Computed values

aluminum nitride, complex of a missing N atom and a Sc dopant on an Al site, charge +1, atom: Al with 3 N at 1.85 to 1.88 Å, 1.9 Å from the defect by HSE06 ΔSCF on r2SCAN geometries (remark: such values missed their lab check, which had only other elements) => binding-energy shift of the Al 2p photoemission peak from its position in the defect-free material 0.68 eV
zinc selenide, complex of a H interstitial and an Al dopant on a Zn site, charge 0, C3v symmetry, local vibrational mode: the highest of 3, mainly a stretch of Al-H by RPBE at r2SCAN's lattice => harmonic wavenumber for a supercell of 64 lattice sites with single-k-point sampling 1674 cm-1
thermal ALD of CuAl on Al/Cu-terminated η2-CuAl(001) (axes b < c < a) from [CuI]3, then Al(N(CH3)2)3, then H2, doses: 10 Pa for 2 s then 100 Pa for 10 s then 100 Pa for 10 s, with 5 s purges by a mean-field microkinetic model on rev-vdW-DF2 (worse than guessing on published processes) (remark: this model missed its lab check; growth may be false or begin too cold, as the functionals may put it too far downhill; growth from the precursor alone may be false; by-products leave only because the model's crowding weakens their binding; self-limited growth, off the film's composition; growth may be false, as a reactant would probably just condense) => net Al gain per ALD cycle at a substrate temperature of 100 °C 0.49 atoms/nm², net Cu gain per ALD cycle at a substrate temperature of 100 °C 7.6 atoms/nm²
diamond (Fd-3m) with Si on 3.12% of the C sites (5.5×10²¹ cm⁻³), periodic array of neutral dopants, at the undoped r2SCAN lattice, no spin-orbit coupling by HSE06 on r2SCAN geometries (remark: not checked against measurements) => conduction-band velocity normalised to the undoped value, after correction for supercell folding, at the energy to which one electron per dopant would fill the band 0.98, unfolded conduction-band spectral weight at the Fermi level expected for one electron per dopant 89 %, Si character of the conduction band at the Fermi level corresponding to one electron per dopant 9.7 %, CB weight on replaced host atom (undoped, at E_F for n = N_dopant) 3.1 %
bare Ge(100), with buckled dimers (p(2×2)), reaction ZrCp(NMe2)3 → Zr(C5H5)(NMe2)2* + NMe2* (dissociative adsorption), 1.28 nm² cell by RPBE//r2SCAN+rVV10 (remark: not checked against measurements) => overall reaction energy, from the separated reactants to the product 0.16 eV, E(product, best site found) − E(separated reactants) 0.12 eV
o-ZrO2 (Pca2_1) anion-doped with S on 1.56% of the anion sublattice, stress-free, Zr32O63S cell, uniform polarization reversal with oxygen crossing the cation planes, through Pbcm by r²SCAN (remark: not checked against measurements) => barrier height for polarization switching 124.1 meV per formula unit, energy of the switched state relative to the initial state, with the dopant sites unchanged 0.1 meV per formula unit, spontaneous polarization P_s (half the switched charge along c) 64.7 μC/cm²
HCOOH* dissociation to HCOO* and H* on the Mo(110) surface with 2.3 preadsorbed EtCp ligands per nm², 1.75 nm² cell by harmonic transition-state theory on optB88-vdW//rev-vdW-DF2 (remark: the same calculation in rev-vdW-DF2 missed its lab check on clean surfaces' barriers) => 200 °C forward rate constant, log10(k/s⁻¹) 9.5, 300 °C forward rate constant, log10(k/s⁻¹) 10.1, 400 °C forward rate constant, log10(k/s⁻¹) 10.6, common logarithm of the rate constant of the back reaction in s⁻¹ per site, at 300 °C and unit coverages -1.4
Ta(CH3O)5(NH2)(ads) → Ta(CH3O)4(NH2)(ads) + CH3O(ads) on ε-TaN(10-11) (N termination) by harmonic transition-state theory on r2SCAN+rVV10//rev-vdW-DF2 (remark: the same calculation in rev-vdW-DF2 missed its lab check on barriers; a bond is so stretched that an adsorbate may be little more than its pieces; an earlier saddle may be higher; no saddle was found on the path) => common logarithm of the rate constant of the back reaction in s⁻¹ per site, at 300 °C and unit coverages -7.1
reaction Co(iPr-amd)2(g) + SiH3N(CH3)2(g) → CoSi(s) + CH3NCH2(g) + 4 CH3CCH(g) + 2 CH3CN(g) + 8 H2(g) + N2(g), iPr-amd: N,N'-diisopropylacetamidinate by optB88-vdW//rev-vdW-DF2 (remark: this method missed its lab check, putting depositions too far uphill) => ZPE-uncorrected reaction energy (electronic energies only) 12.66 eV, ΔG_rxn (200 °C, each gas at 1 bar) 0.69 eV, ΔG_rxn (300 °C, each gas at 1 bar) -1.36 eV, ΔG_rxn (400 °C, each gas at 1 bar) -3.42 eV
amorphous InGaZnO4 quenched at 3 K/ps, O atom (bonded to 1 In, 2 Ga and 1 Zn; 3.28 Å from the defect) at an O vacancy with one H 2.2 Å away (charge -1; as H on metal; the missing O was bonded to 2 Ga and 1 Zn; the metals nearest to the vacant site are Ga at 1.6 Å, Ga at 1.6 Å, Zn at 2.1 Å, Ga at 3.2 Å and Zn at 3.4 Å) by r²SCAN (remark: such values missed their lab check; a learned potential made the glass; metals trap two of the electrons, and in HSE06 such forms are almost never as stable as charge +1) => ¹⁷O quadrupole coupling C_Q (eQV_zz/h) 3.53 MHz, asymmetry η_Q of the quadrupole coupling tensor 0.36
substitutional Zn on an Al site near the amorphous Al2O3/amorphous InGa3Zn2O8 interface, 0.2 Å into the amorphous Al2O3 from interface 2, at a site bonded to 4 O by HISS (remark: one site in one model; a metastable level in HSE06; involves a charge at which the stack's own anions bond to each other; the same calculation in HSE06 missed its lab check) => ε(+1/0) − E_VBM, a-InGa3Zn2O8 2.16 eV
α-cristobalite SiO2(101) surface with 4.9 single silanol groups per nm², band of the antisymmetric C-H stretch of CH3 bonded to C (mixed with the C-H stretch of CH2 bonded to C and N; 13 modes per cell) at the reacting site after the step O-H* + Hf(NEt2)4 → O-Hf(NEt2)3* + HNEt2, 1.6 nm² cell by r2SCAN+rVV10 (remark: not checked against measurements; the product may have lower forms) => out-of-plane IR intensity per cell 81 km/mol
reactant complex (RC) of the protolysis CuCl(g) + CH3CH2OH(g) → Cu(CH3CH2O)(g) + HCl(g), singlet by PW6B95-D3(BJ)//ωB97X-D3(BJ) (remark: not checked against measurements) => 298 K enthalpy referenced to the isolated reactants -119.2 kJ/mol
amorphous oxide of In and Zn in the atomic ratio 5:1, In atom (bonded to 6 O; 2.51 Å from the defect) at interstitial H (charge -1; as H on metal; nearest metals In at 1.8 Å, In at 2.3 Å, In at 2.5 Å, In at 3.1 Å and In at 3.1 Å) by HSE06 on r2SCAN geometries (remark: such values missed their lab check, which had only other elements; a learned potential made the glass; usually not the lowest form at this charge; includes a lasting rearrangement of the glass) => QCC C_Q for In-115 275 MHz
AlHCp adsorbed on Al-terminated Ni2Al3(10-11) by optB88-vdW//rev-vdW-DF2 (remark: the same calculation in rev-vdW-DF2 missed its lab check) => ΔE_f (vs. Al(s), CH4(g), H2(g)) 4.44 eV
reaction of OH⁻(aq) with the low-k SiOCH model cluster Si(OH)3-CH3 that cleaves the Si–C bond, 6 further explicit waters, etchant at 1 mol/L, associative path by r2SCAN-D4/SMD//B3LYP-D4 (remark: this method missed its lab check; the change with temperature is unreliable; B3LYP-D4 and ωB97M-V disagree, so the saddle may be misplaced) => decadic logarithm of the Eyring–Polanyi rate per bond in s⁻¹ at 80 °C with etchant at 1 mol dm⁻³ -8.1
adsorbate-free Pt(111) surface, ordered monolayer of the carboxylic acid C7H5F9O2 (R-COOH → RCOO* + ½ H2, R = 1H,1H,2H,2H-perfluorohexyl) by r2SCAN+rVV10 on rev-vdW-DF2 geometries (remark: this kind of calculation missed its lab check) => most favourable monolayer density in terms of energy per molecule (of 2.5, 3 and 3.75) 2.50 molecules/nm²
polar o-phase (Pca21) Hf0.5Zr0.5O2 (111) layer between two grounded Pt (111) contacts, 6 cation planes thick, ordered alloy, fcc Pt strained to fit the film, abrupt single-domain model, polarization counted from cubic fluorite, with 1 O removed for each outermost cation at its top interface by RPBE on r2SCAN+rVV10 geometries (remark: not checked against measurements; an electrode reconstructed; such voltages were far off in lab checks, mostly with the wrong sign) => built-in bias V_bi (TE minus BE electron barrier, D = 0) -0.81 V
monoclinic zirconia in P2_1/c, complex of a N dopant on an O site and a Mg dopant on a Zr site, charge 0, spin 1/2, on the O site with 3 Zr at a mean 2.09 Å, about C1 symmetry, nucleus: O with 3 Zr at 2.15 to 2.22 Å and 1 Mg at 2.28 Å, 2.68 Å from the atom with the most spin by r2SCAN on HSE06 geometries => ∫(ρ↑ − ρ↓) dV over the atom's Voronoi cell 0.021 electrons
unsupported 8-cation-layer Hf0.5Zr0.5O2 (201) slab cleaved from the antipolar Pbca phase, indexed on a 10.0 × 5.2 × 5.1 Å cell, Hf and Zr in alternate planes, with 3 H2O taken up on each face per 75 Å² cell by PBEsol on r2SCAN+rVV10 geometries (remark: not checked against measurements) => relative energy (references: bulk monoclinic P21/c and free H2O, 0 K) 172.3 meV per cation, energy of the parent bulk crystal relative to the bulk monoclinic (P21/c) phase 40.9 meV per cation
gas-phase ligand exchange Pt(CH3)3Cp + AlCl3 → Pt(CH3)2CpCl + Al(CH3)Cl2 by transition-state theory with Eckart tunneling on PBE0-D3(BJ)//ωB97X-D3(BJ) (remark: not checked against measurements; a lower saddle may exist) => log₁₀[k_∞(100 °C)/(cm³ molec⁻¹ s⁻¹)] -26.0, log₁₀[k_∞(200 °C)/(cm³ molec⁻¹ s⁻¹)] -23.8, log₁₀[k_∞(300 °C)/(cm³ molec⁻¹ s⁻¹)] -22.4, log₁₀[k_∞(400 °C)/(cm³ molec⁻¹ s⁻¹)] -21.4
amorphous InGaZnO4 capped with amorphous Al2O3, Ga atom (bonded to 4 O at 1.80 to 1.91 Å; 4.6 Å from the defect's centre; 4.5 Å into the amorphous InGaZnO4 from the interface) at an O vacancy with added H (charge +3; 1.6 Å into the amorphous InGaZnO4 from the interface) in a stack by PBEsol ΔSCF on HSE06 geometries (remark: atoms' shifts narrowly missed their lab check; one small model of the interface; includes a wider rearrangement of the stack; an unsure alignment; atoms move off their sites; the passivant doesn't stay bonded at the defect) => Ga 2p chemical shift relative to the same atom in the absence of the defect 0.62 eV, initial-state component of the Ga 2p CLS vs. the same atom in the defect-free cell 0.70 eV, ΔE_B^final(Ga 2p), screening term only, vs. the same atom without the defect -0.08 eV
SiO2/4H-SiC (polar faces), Si vacancy (charge -2; 5.8 Å into the 4H-SiC from the interface at the Si face (0001) of 4H-SiC; nearest its centre are C at 1.9 Å, C at 1.9 Å and C at 2.1 Å) in a stack by PBEsol on HSE06 geometries (remark: atoms' shifts narrowly missed their lab check; one small model of the interface) => defect-induced Si 2p BE shift without final-state effects (one atom 2.9 Å from the defect center, maximum signed value of the 3 site types there) -0.53 eV, average initial-state Si 2p BE shift due to the defect for 2 atoms 3.0 Å from its center -1.21 eV, initial-state Si 2p core-electron binding energy shift (ΔCEBE) induced by the defect on one atom lying 3.1 Å from its centre, the lower in value of 2 classes at that radius -1.20 eV, defect-induced ΔE_B(Si 2p) (initial state, averaged over 2 atoms 3.1 Å from the defect center, higher of 2 distinct values there) -0.65 eV, average initial-state Si 2p BE shift due to the defect for 2 atoms 3.3 Å from its center -0.84 eV, initial-state C 1s binding energy shift due to the defect, for a single atom 3.5 Å from the defect centre -0.89 eV
Ce-substituted ZnO (P63mc, Zn-site dopant fraction 2.08%, dopant density 8.8×10²⁰ cm⁻³), periodic array of neutral dopants, at the undoped r2SCAN lattice, site symmetry m, no spin-orbit coupling by LAK on r2SCAN geometries (remark: not checked against measurements; another form is close in energy, and other methods may prefer it; the relaxation didn't fully converge) => rms electron–defect scattering matrix element of the dopant multiplied by supercell volume Ω, for q = 0.60 Å⁻¹ at 1.05 eV from the conduction band edge 43 eV Å³